DFT results

In experiments on InN (P63mc), the Debye temperature is 674 K (300 K). At the LDA level, wurtzite InN shows a sound velocity, longitudinal of 5.59 km/s, a S-wave velocity V_S of 2.83 km/s and a Θ_D of 382 K. In the lab, NaCl (Fm-3m) shows a longitudinal speed of sound of 4.51 km/s (halite, 298 K, isotropic average from elastic moduli), a transverse speed of sound of 2.58 km/s (halite) and a Debye temperature of 300 K (calorimetric). According to vdW-DF-cx, rock-salt NaCl has a sound velocity, longitudinal of 4.58 km/s, a S-wave velocity V_S of 2.69 km/s and a Θ_D of 311 K.